Simulation summary

When tetragonal Rh2CoSn (I4/mmm) is calculated with GGA-PBEsol, the smallest principal value of the phonon-limited resistivity tensor at 300 K is 7.22 uOhm cm, the mean spin polarisation of the phonon-limited current is 74 %, the absolute value of the average spin polarisation of the phonon-limited current is 74 % and the highest spin polarisation of the phonon-limited conductivity along any direction is 83 %. We ran r²SCAN on HgHfF6 (R-3) and found that its static dielectric constant is 9. We ran phonons alone in r2SCAN, at 300 K on AlB2-type MgB2 (P6/mmm) and found that its electronic mean free path ℓ at T = 300 K calculated with r²SCAN is 18.4 nm. When trigonal InGaTeO6 (P312) is calculated with r²SCAN, the mean atomic volume is 11 Å³ per atom. When rhombohedral Li2Tm3PS4 (R3m) (temperature: 300) is calculated with Boltzmann equation in PET-OMat, on a structure that the potential relaxed and DFT didn't, the relative weight of the Wigner coherence term in κ_lat at 300 K (BTE with an ML interatomic potential) is 3 %, the 4ph share of the total scattering rate of heat-carrying phonons at 300 K (phonon BTE with an ML potential) is 8 % and the MLIP-BTE mean free path Λ_50 at 50% thermal conductivity accumulation at 300 K is 39.5 nm. We ran a learned potential, harmonic, on a structure that the potential relaxed and DFT didn't on trigonal K3LiS2O8 (P-3m1) (element: Li) and found that its lowest Γ-point optical phonon frequency from a machine-learned potential (negative if imaginary) is 50 cm⁻¹, its MLIP highest zone-center phonon frequency without the non-analytical correction is 1235 cm⁻¹, its lowest phonon frequency at cell-doubling wavevectors from a machine-learning potential (negative if imaginary) is -27 cm⁻¹, its largest imaginary phonon frequency from a machine-learning potential (given as negative, 0 if none) is -27 cm⁻¹ and its maximum phonon frequency (machine-learning potential) is 1267 cm⁻¹. We ran r2SCAN+rVV10 on IrTeI (Pmmn) and found that its mean atomic volume is 29 Å³ per atom. When CoMoN2 (R3m) is calculated with r²SCAN, the total magnetic moment per atom is 0.0 Bohr magnetons per atom.